Ca1 H6 Lu1 Na1 in P-6, +1.6% biaxial strain in the (11-20) plane, other dimensions held by DFT (PBEsol) => E_strained − E_unstrained 1.789 meV atom⁻¹, ⟨σ∥⟩ (tension positive) 2.096 GPa
O9 Pb3 Ti2 Zr1 in Pm, +2.4% uniaxial strain along [001], other dimensions held by DFT (PBEsol) => E_strained − E_unstrained 3.732 meV atom⁻¹, uniaxial stress σ (positive in tension) 2.828 GPa
Mg3Al2SiO8 in Cm, -0.5% biaxial strain in the (010) plane by DFT (PBEsol) => E_strained − E_unstrained 0.500 meV atom⁻¹, ⟨σ∥⟩ (tension positive) -1.351 GPa
Ge2 Nb1 Si2 Ti1 in C2, -1.6% uniaxial strain along [010] by PET-OMAD-S (machine-learned potential) => E_strained − E_unstrained 3.001 meV atom⁻¹, uniaxial stress σ (positive in tension) -4.052 GPa
MnP-type MoAs in Pnma, -1% biaxial strain in the (001) plane by CHGNet 0.3.0 (machine-learned potential) => E_strained − E_unstrained 1.011 meV atom⁻¹, ⟨σ∥⟩ (tension positive) -0.971 GPa
Ir1 Ni2 Pt1 Sc2 in C2/c, +1.12% shear strain between [001] and [010] by PET-OMat-S (machine-learned potential) => E_strained − E_unstrained 0.458 meV atom⁻¹, stress in shear 0.840 GPa
C16H10HgN4S4 in C2, -1.6% biaxial strain in the (001) plane by PET-OMAD-S+D3(BJ) (machine-learned potential) => E_strained − E_unstrained 0.472 meV atom⁻¹, ⟨σ∥⟩ (tension positive) -0.446 GPa
Al1 O4 W1 in C2/m, +3% biaxial strain in the (100) plane by DFT (r2SCAN) => E_strained − E_unstrained 22.90 meV atom⁻¹, ⟨σ∥⟩ (tension positive) 12.35 GPa
Cu1 Zr1 in Cm, -4.5% uniaxial strain along [001], other dimensions held by MEAM (force field) => E_strained − E_unstrained 24.12 meV atom⁻¹, uniaxial stress σ (positive in tension) -10.51 GPa
beta-GaSe in P63/mmc, -1% uniaxial strain along [0001] by SevenNet-0+D3(BJ) (machine-learned potential) => E_strained − E_unstrained 0.336 meV atom⁻¹, uniaxial stress σ (positive in tension) -0.444 GPa
monoclinic AlNbO4, +1.6% uniaxial strain along [010], other dimensions held by DFT (r2SCAN) => E_strained − E_unstrained 2.977 meV atom⁻¹, uniaxial stress σ (positive in tension) 5.436 GPa
Ca1 Co1 Ga4 Ni2 in R-3m, -1.5% biaxial strain in the (10-10) plane by DFT (r2SCAN) => E_strained − E_unstrained 3.512 meV atom⁻¹, ⟨σ∥⟩ (tension positive) -2.060 GPa
fcc Ar in Fm-3m, +0.8% biaxial strain in the (111) plane by r2SCAN+D3(BJ) => E_strained − E_unstrained 0.105 meV atom⁻¹, ⟨σ∥⟩ (tension positive) 0.055 GPa
As1 B2 P1 in P3m1, -1.2% biaxial strain in the (0001) plane by GFN1-xTB (tight binding) => E_strained − E_unstrained 4.856 meV atom⁻¹, ⟨σ∥⟩ (tension positive) -5.322 GPa
Ba2 La1 O6 Ru1 in R-3, +3% uniaxial strain along [0001], other dimensions held by hybrid DFT (HSE06) (remark: doubtful: two programs disagree under PBEsol) => E_strained − E_unstrained 6.373 meV atom⁻¹
Ga2 Hf3 in P4/mbm, +2% biaxial strain in the (001) plane by r2SCAN+SOC (remark: doubtful) => E_strained − E_unstrained 3.477 meV atom⁻¹
Co1 Pb1 Rh2 in I4/mmm, +3% shear strain between [001] and [100] by PET-OMat-S (machine-learned potential) => E_strained − E_unstrained 2.838 meV atom⁻¹, stress in shear 1.923 GPa
In1 N1 Ti3 in Pm-3m, -0.8% uniaxial strain along [001] by WC => E_strained − E_unstrained -0.153 meV atom⁻¹, uniaxial stress σ (positive in tension) -0.007 GPa
C4H6N6O3 in C2/c, +1.2% biaxial strain in the (001) plane by rVV10 => E_strained − E_unstrained 0.351 meV atom⁻¹, ⟨σ∥⟩ (tension positive) 0.508 GPa
Ge2 Se8 Si1 Sn1 in P-4, -0.5% biaxial strain in the (100) plane by DFT (r2SCAN) => E_strained − E_unstrained 0.278 meV atom⁻¹, ⟨σ∥⟩ (tension positive) -0.257 GPa
Pb7 Se8 Sn1 in Fm-3m, +0.5% biaxial strain in the (001) plane by DFT (PBEsol) => E_strained − E_unstrained 0.602 meV atom⁻¹, ⟨σ∥⟩ (tension positive) 0.723 GPa
In1 La5 Se4 in I4/m, -1% uniaxial strain along [110] by PET-OMat-S (machine-learned potential) => E_strained − E_unstrained 0.562 meV atom⁻¹, uniaxial stress σ (positive in tension) -0.609 GPa
Hf2 S3 Te1 in C2/m, +2% uniaxial strain along [010] by r2SCAN+D3(BJ) => E_strained − E_unstrained 3.454 meV atom⁻¹, uniaxial stress σ (positive in tension) 2.347 GPa
Be1 Mg1 S6 Zn4 in Cm, +1% uniaxial strain along [100] by PET-OMat-S (machine-learned potential) => E_strained − E_unstrained 0.527 meV atom⁻¹, uniaxial stress σ (positive in tension) 0.859 GPa
Bi2 Ca5 O2 in P4/mmm, +1.2% biaxial strain in the (001) plane by BLYP => E_strained − E_unstrained 2.285 meV atom⁻¹, ⟨σ∥⟩ (tension positive) 1.308 GPa
As1 Se4 Tl3 Zn1 in P1, +1% biaxial strain in the (001) plane, other dimensions held by CHGNet 0.3.0 (machine-learned potential) (remark: doubtful: it relaxed to a cell whose proportions differ from the given one's by over 8%) => E_strained − E_unstrained 0.342 meV atom⁻¹, ⟨σ∥⟩ (tension positive) 0.169 GPa
Hf1 S3 Se3 Zr2 in R3, -1.5% uniaxial strain along [11-20], other dimensions held by PET-MAD-S 1.6+D3(BJ) (machine-learned potential) => E_strained − E_unstrained 2.127 meV atom⁻¹, uniaxial stress σ (positive in tension) -1.955 GPa
WMo4Si3 in I4/mcm, +1.5% shear strain between [100] and [001] by PET-OMat-S (machine-learned potential) => E_strained − E_unstrained 0.999 meV atom⁻¹, stress in shear 1.479 GPa
inverse spinel Mg2TiO4 in Imma, +3% biaxial strain in the (001) plane by rigid-ion Morse (force field) => E_strained − E_unstrained 11.12 meV atom⁻¹, ⟨σ∥⟩ (tension positive) 5.218 GPa
wurtzite-stannite Cu2ZnGeSe4, -1.6% biaxial strain in the (100) plane by DFT (r2SCAN) => E_strained − E_unstrained 4.456 meV atom⁻¹, ⟨σ∥⟩ (tension positive) -1.984 GPa
Pb1 Pd2 in P63/mmc, -1% biaxial strain in the (0001) plane by EAM (force field) => E_strained − E_unstrained 2.509 meV atom⁻¹, ⟨σ∥⟩ (tension positive) -2.100 GPa
Cd1 Cs4 H2 Sb2 Zn1 in Pm, +1% uniaxial strain along [001], other dimensions held by DFT (r2SCAN) => E_strained − E_unstrained 0.174 meV atom⁻¹, uniaxial stress σ (positive in tension) 0.172 GPa